amorphous HfO₂ with 6.7 OH per 100 Å², then with 6.7 OH per 100 Å² replaced by F, recoil ejection of HfF from the surface, kick away from the surface along its normal, on HfF as a whole incl. bridging ligands, 4 Hf-O, 2 Hf-F and 1 F-Hf anchoring bonds, Hf 3.49 Å below the topmost atom, 1.19 nm² cell, 0 K
functional: r2SCAN molecular dynamics
remark: not checked against measurements; a learned potential made the glass
outward translational energy of desorbed HfF₃O (estimated, 25.7 eV recoil): 1.06 eV
outward translational energy of desorbed HfF₃O (estimated, 28.06 eV recoil): 3.22 eV
outward translational energy of desorbed HfF₃O (estimated, 30.76 eV recoil): 4.72 eV